DFT results

Calculations on tetragonal ordered Hf0.8Zr0.2Zn in P4/mmm, No. 123 with DFT-r2SCAN yield a formation energy per atom of -0.25 eV per atom. With DFT-r2SCAN, we obtain for tetragonal Th2CuAuAl6 in P4mm, No. 99 a hyperbolic bandwidth of 0.00 eV and an average imaginary part of the interband relative permittivity (800–2500 nm) of 45. Calculations on tetragonal RaPaO2N in P4/mmm, No. 123 with DFT-r2SCAN yield a per-atom electron population of the occupied Pa(6d) states of 1.9, a VBM-referenced center of mass of the occupied Pa 6d partial DOS of -4.01 eV, a per-atom electron population of the occupied Pa(5f) states of 1.7, a VBM-referenced center of mass of the occupied Pa 5f partial DOS of -2.44 eV, a per-atom electron population of the occupied O(2p) states of 4.8 and a VBM-referenced center of mass of the occupied O 2p partial DOS of -3.70 eV. With r2SCAN+rVV10, we obtain for tetragonal Ba2Bi4Sb in I4/mmm, No. 139 (remark: metallic, and in good metals electrons carry most of the heat) a K/G of 2.49, a longitudinal sound velocity of 2.77 km s⁻¹, a transverse wave speed c_T of 1.42 km s⁻¹, an average sound velocity of 1.59 km s⁻¹, a Θ_D of 143 K and a theoretical minimum κ_L of 0.28 W m-1 K-1. With r2SCAN+rVV10, we obtain for Tl2CeAcSe4 in P2/m a formation energy per atom of -1.60 eV per atom. With r2SCAN+U, we obtain for trigonal RbAgPuBr6 in P-31c, No. 163 a VBM-referenced center of mass of the occupied Pu 5f partial DOS of -2.41 eV, a per-atom electron population of the occupied Br(4p) states of 5.4 and a VBM-referenced center of mass of the occupied Br 4p partial DOS of -1.97 eV. Calculations on orthorhombic Ir3Ge2 in Cmcm, No. 63 with DFT-r2SCAN yield a mean atoms-in-molecules (AIM) charge on Ir of -0.44 e and a mean atoms-in-molecules (AIM) charge on Ge of 0.67 e. Calculations on orthorhombic RbOH·H2O in Cmc21, No. 36 with DFT-r2SCAN yield an electron effective mass m_e* along the c direction of 0.44 m₀, an electron effective mass along [100] of 0.46 m₀ and an electron effective mass m_e* along the b direction of 0.47 m₀.